Simulation summary

At the r2SCAN level, N6Ti4Zr (Cmcm, No. 63) shows an average QTAIM charge of Zr of 2.32 e, an average QTAIM charge of Ti of 1.97 e and an average QTAIM charge of N of -1.70 e. According to r2SCAN, Y3Ir2 (R-3c) has an average QTAIM charge of Y of 1.57 e and an average QTAIM charge of Ir of -2.35 e. According to r²SCAN+rVV10, Fr2MnSe2 (Ibam) has an average QTAIM charge of Fr of 0.77 e, an average QTAIM charge of Mn of 1.04 e and an average QTAIM charge of Se of -1.29 e. At the r²SCAN+rVV10 level, Rb4Au2BiP (Amm2) shows an average QTAIM charge of Rb of 0.74 e, an average QTAIM charge of Au of -0.62 e, an average QTAIM charge of Bi of -0.81 e and an average QTAIM charge of P of -0.89 e. At the r2SCAN level, Ag2Au3Zn3 (Immm, No. 71) shows an average QTAIM charge of Ag of 0.01 e, an average QTAIM charge of Au of -0.57 e and an average QTAIM charge of Zn of 0.56 e. At the r2SCAN level, Li13In3 (Fd-3m) shows an average QTAIM charge of Li of 0.84 e and an average QTAIM charge of In of -3.63 e. At the r2SCAN level, AuLaS3Sr (Cmcm, No. 63) shows an average QTAIM charge of Sr of 1.57 e, an average QTAIM charge of La of 1.89 e, an average QTAIM charge of Au of -0.11 e and an average QTAIM charge of S of -1.12 e. At the r2SCAN level, AgAu6Sn2 (C2/m, No. 12) shows an average QTAIM charge of Ag of 0.17 e, an average QTAIM charge of Au of -0.29 e and an average QTAIM charge of Sn of 0.79 e. According to r²SCAN+rVV10, AsSb2Se (Cm, No. 8) has an average QTAIM charge of Sb of 0.54 e, an average QTAIM charge of As of -0.45 e and an average QTAIM charge of Se of -0.64 e. At the r2SCAN level, CuFePd (C2/m, No. 12) shows an average QTAIM charge of Fe of 0.55 e, an average QTAIM charge of Pd of -0.52 e and an average QTAIM charge of Cu of -0.03 e. At the r2SCAN level, Ag3Ca2Sr (P4/mmm, No. 123) shows an average QTAIM charge of Sr of 1.27 e, an average QTAIM charge of Ca of 1.34 e and an average QTAIM charge of Ag of -1.32 e. At the r2SCAN level, Ir2Mg2RhZn5 (P4/mbm, No. 127) shows an average QTAIM charge of Mg of 1.59 e, an average QTAIM charge of Rh of -0.55 e, an average QTAIM charge of Ir of -1.73 e and an average QTAIM charge of Zn of 0.17 e. According to r2SCAN, CoMn2RhSi2Ti2 (P-4m2, No. 115) has an average QTAIM charge of Ti of 1.36 e, an average QTAIM charge of Mn of -0.20 e, an average QTAIM charge of Co of -0.75 e, an average QTAIM charge of Rh of -1.27 e and an average QTAIM charge of Si of -0.15 e. According to r2SCAN, AgBPd2 (R3m, No. 160) has an average QTAIM charge of Pd of -0.15 e, an average QTAIM charge of Ag of 0.02 e and an average QTAIM charge of B of 0.27 e. According to r2SCAN, AuFePd3 (C2/c, No. 15) has an average QTAIM charge of Fe of 0.87 e, an average QTAIM charge of Pd of -0.17 e and an average QTAIM charge of Au of -0.35 e. According to r2SCAN, Ga4La2Pt3Sn (P-4m2, No. 115) has an average QTAIM charge of La of 1.62 e, an average QTAIM charge of Pt of -1.44 e, an average QTAIM charge of Ga of 0.27 e and an average QTAIM charge of Sn of -0.01 e.